| compound | symmetry | method | remark | energy of mixing ΔE_mix (reference states: TiCo4Au and TiFe4Au, both in space group F-43m) [meV/atom] |
|---|---|---|---|---|
| AuCo3FeTi | R3m | TM | doubtful: it includes the strain energy of another functional's geometry | -27.70 |